Computed values

Crystal; System; Functional; Remark; Minimum N–Si bond length [Å]; Maximum bond distance r_max(N–Si) [Å]; Surface–adsorbate N–Ti bond length [Å]
clean β-Si3N4(0001) slab; "surface N atom (bonded to 2 Si, and to Ti of the adsorbate; 0.2 Å below the adsorbate-free surface's top heavy atom) beside intact adsorbed Ti(OiPr)4, 0.67 nm⁻² coverage"; r²SCAN+rVV10; the surface is metastable, as it has a lower form; 1.70; 1.75; 1.99